DFT results

According to r²SCAN, Ga2Ru2Sr2C (C2/m) has a permittivity at 633 nm (ε1) of 1.5 and a permittivity at 633 nm (ε2) of 13.